Simulation summary

At the HISS level, substitutional tellurium on the chlorine site in trigonal Na3InCl6 in P-31c (on 1 of 24 sublattice sites) shows a calculated electronic gap between occupied and empty levels of 1.974 eV, a total spin magnetic moment of the cell of 1 Bohr magnetons and a max. atomic spin moment m_s of 0.567 Bohr magnetons.
According to hybrid DFT (HSE06), tetragonal Ag1 Pd3 S4 in P42/m has a calculated electronic gap between occupied and empty levels of 0.000 eV.
At the DFT (PBEsol) level, triclinic Al1 Ge9 Si2 in P-1 (pair in the far arrangement) shows a calculated electronic gap between occupied and empty levels of 0.000 eV.
At the DD-RSH-CAM level, substitutional rubidium on the strontium site in orthorhombic H4 N2 Sr1 in Fddd (on 1 of 4 sublattice sites) shows a calculated electronic gap between occupied and empty levels of 0.000 eV and a max. atomic spin moment m_s of 0.207 Bohr magnetons.
According to GAM, substitutional bismuth on the tellurium site (next to 3 Hf) in a sheet of Hf3 Te8 Ti1 (on 1 of 24 sublattice sites) has a calculated electronic gap between occupied and empty levels of 0.000 eV.
At the HSE06+D3(BJ) level, substitutional tin on the gallium site in rhombohedral Ga1 In3 Se3 Te1 in R3m (on 1 of 4 sublattice sites) shows a calculated electronic gap between occupied and empty levels of 0.000 eV.
According to hybrid DFT (HSE06), a neutral missing phosphorus atom (site 4 of 4) in monoclinic As1 In6 P4 Sb1 in C2 (36-atom host supercell) has a calculated electronic gap between occupied and empty levels of 0.000 eV and a max. atomic spin moment m_s of 0.142 Bohr magnetons.
According to DFT (PBEsol), substitutional sulfur on the fluorine site in cubic F6 Mg1 Mn1 Tl2 in Fm-3m (on 1 of 18 sublattice sites) has a calculated electronic gap between occupied and empty levels of 0.000 eV.
According to LC-ωPBE, rhombohedral Ca1 Cr1 F6 in R-3 has a calculated electronic gap between occupied and empty levels of 9.124 eV and a max. atomic spin moment m_s of 1.718 Bohr magnetons.
According to SCAN0, substitutional cobalt on the niobium site in monoclinic diniobium pentoxide (Nb2O5) in C2/m (x_Co = 12.5%) has a calculated electronic gap between occupied and empty levels of 2.655 eV, a total spin magnetic moment of the cell of 4 Bohr magnetons and a max. atomic spin moment m_s of 2.656 Bohr magnetons.
At the DFT (r2SCAN) level, P substituting for O in GdVO4 in I41/amd (1 in 24) shows a calculated electronic gap between occupied and empty levels of 0.731 eV.
According to HSE06+D3(BJ), Sb substituting for Se (site 2 of 3) in Hf2Se3Te in Pm (1 in 12) has a calculated electronic gap between occupied and empty levels of 0.000 eV.
According to PBEsol+SOC, substitutional cadmium on the chromium site in tetragonal Cr1 H5 Rb2 in P4/mmm (on 1 of 4 sublattice sites) (remark: not the ground state) has a calculated electronic gap between occupied and empty levels of 0.436 eV.
At the MS1 level, a neutral iridium-on-aluminum antisite defect in tetragonal Al2 Fe2 Ir1 Rh1 Ti2 in P-4m2 (32-atom host supercell) shows a calculated electronic gap between occupied and empty levels of 0.000 eV.
According to DD-r2SCANH, substitutional phosphorus on the sulfur site (site 3 of 3) in hexagonal Al1 La3 Mg1 S7 in P63 (on 1 of 14 sublattice sites) has a calculated electronic gap between occupied and empty levels of 1.790 eV, a total spin magnetic moment of the cell of 1 Bohr magnetons and a max. atomic spin moment m_s of 0.325 Bohr magnetons.
According to HSE12s, substitutional silver on the titanium site in Ruddlesden-Popper distrontium titanate in I4/mmm (on 1 of 5 sublattice sites) has a calculated electronic gap between occupied and empty levels of 1.970 eV, a total spin magnetic moment of the cell of 1 Bohr magnetons and a max. atomic spin moment m_s of 0.432 Bohr magnetons.
At the DFT (PBEsol) level, substitutional vanadium on the tin site in orthorhombic Ag2 Hg1 S4 Sn1 in Pmn21 (on 1 of 4 sublattice sites) shows a calculated electronic gap between occupied and empty levels of 0.000 eV.
According to hybrid DFT (HSE06), a neutral missing silicon atom in monoclinic Ge15 Si1 in Cm (64-atom host supercell) has a calculated electronic gap between occupied and empty levels of 0.000 eV.
According to DFT (r2SCAN), Fe substituting for Si in FeSi-type RuSi in P213 (1 in 16) has a calculated electronic gap between occupied and empty levels of 0.000 eV.
At the PBEsol+D3 level, rhombohedral Al1 As18 In17 in R3m shows a calculated electronic gap between occupied and empty levels of 0.000 eV.
At the hybrid DFT (HSE06) level, orthorhombic Hg4 Se2 Te3 Zn1 in Imm2 (remark: doubtful: the k-points may have missed a band edge, or a crossing of bands) shows a calculated electronic gap between occupied and empty levels of 0.117 eV.
At the DFT (r2SCAN) level, monoclinic Hf1 O8 Ti2 V1 in Cm shows a calculated electronic gap between occupied and empty levels of 0.751 eV.
According to DFT (PBEsol), substitutional indium on the silicon site (next to 2 Ge and 2 Si) in tetragonal Ge3 Si6 Sn1 in I-4m2 (on 1 of 30 sublattice sites) has a calculated electronic gap between occupied and empty levels of 0.000 eV.
At the BEEF-vdW level, a neutral missing silicon atom (site 2 of 2) in triclinic Ge9 Si2 Sn3 in P1 (28-atom host supercell) shows a calculated electronic gap between occupied and empty levels of 0.000 eV.
According to optB86b-vdW, a neutral Te-on-Ge antisite (site 1 of 3) in SnGeTe2 in C2 (36-atom cell) has a calculated electronic gap between occupied and empty levels of 0.000 eV.
According to hybrid DFT (HSE06), substitutional tellurium on the selenium site in NaCl-type stannous selenide (on 1 of 16 sublattice sites) has a calculated electronic gap between occupied and empty levels of 0.026 eV.
At the GAM level, a neutral missing arsenic atom (site 2 of 3) in orthorhombic Al6 As5 Sb1 in C222 (24-atom host supercell) (remark: doubtful: the moment doesn't fit the electron count, so bands are partly filled on this k-mesh) shows a calculated electronic gap between occupied and empty levels of 0.000 eV.
According to evGW@r2SCAN, a neutral N interstitial in NaBa4B3N6 in Im-3m (28-atom cell) has a calculated electronic gap between occupied and empty levels of 2.606 eV.
According to N12, a neutral S vacancy (site 2 of 5) in Zr2Sn2PtS10 in P-3m1 (45-atom cell) has a calculated electronic gap between occupied and empty levels of 0.168 eV.
According to DD-RSH-CAM, Cu substituting for Mg (site 1 of 2) in Mg2Cd3S5 in R3m (1 in 8) has a calculated electronic gap between occupied and empty levels of 3.364 eV, a total spin magnetic moment of the cell of 1 Bohr magnetons and a max. atomic spin moment m_s of 0.881 Bohr magnetons.
At the HLE16 level, Bi substituting for Te in ZnInAsTe in R3m (1 in 7) shows a calculated electronic gap between occupied and empty levels of 0.000 eV.
According to DFT (PBEsol), tetragonal Hg5 Se1 Te4 in I-4 has a calculated electronic gap between occupied and empty levels of 0.000 eV.